Computed values

| Compound | Symmetry | Theory | Remark | Formation energy referenced to the P4/nmm phases of KAgSe and KLiSe [meV atom⁻¹] |
|---|---|---|---|---|
| K₄Li₃AgSe₄ | No. 121 | HSE06 | doubtful: it includes the strain energy of another functional's geometry | -2.369 |